Calculated properties

- Cl on the Ti sublattice at the (101) twin in C54 TiSi2, areal solute density 1.24 atoms/nm², lattice parameters ordered a < b < c: DFT-r2SCAN min. Cl-Si interatomic distance, d_min 2.31 angstrom, min. Cl-Ti interatomic distance, d_min 2.52 angstrom, Bader charge on the chlorine solute -0.90 e, expansion normal to the boundary relative to the clean boundary 0.04 angstrom